formula & system & theory & remark & reaction energy (each species adsorbed separately) [eV] \\
\hline
reaction CH4* → CH3* + H* on Si-terminated tetragonal WSi2(112) precovered with 4.8 CH3 per nm² & 1.24 nm² cell & rev-vdW-DF2 & not checked against measurements & 0.67 \\
the reaction Ir(Me-amd)(CO)2* → Ir(CH3NC(CH3)NCH2)(CO)2* + H* on Ir(111) precovered with 23.6 B per nm² & 1.61 nm² cell, Me-amd: N,N'-dimethylacetamidinate & r²SCAN+rVV10//rev-vdW-DF2 & this method puts whole depositions too far uphill; the surface itself rearranges; the layer rearranges into a higher form than its reference, and a lower one may exist; the search may have missed a lower arrangement of the layer & -2.50 \\